| Crystal | Symmetry | Theory | Remark | Undoped Seebeck coefficient with scattering by density of states (300 K) [μV/K] | Undoped Seebeck coefficient with scattering by density of states (600 K) [μV/K] | Undoped Seebeck coefficient with scattering by density of states (900 K) [μV/K] |
|---|---|---|---|---|---|---|
| ZnCd4O5 | R3m, rhombohedral | r²SCAN+SOC | The undoped crystal's own electrons and holes change the coefficient by 10 μV/K or more up to 10¹⁹ per cm³ at 300 K, up to 10²⁰ at 600 K and up to 10²⁰ at 900 K, and the second set's often at heavier doping and lower temperature too. Those values, of which some even have their sign reversed, hang on the gap, and on giving electrons and holes the same relaxation time. r2SCAN usually makes a gap too narrow. HSE06 gives these bands a gap of 1.08 eV | -123 | -65 | -51 |
| Ag2TeS | Cmc21 | r²SCAN+SOC | The undoped crystal's own electrons and holes change the coefficient by 10 μV/K or more up to 10²⁰ per cm³ at 300 K, up to 10²⁰ at 600 K and up to 10²¹ at 900 K, and the second set's often at heavier doping and lower temperature too. Those values, of which some even have their sign reversed, hang on the overlap, and on giving electrons and holes the same relaxation time. r2SCAN can close a real gap. HSE06 gives these bands no gap | -5 | -9 | -12 |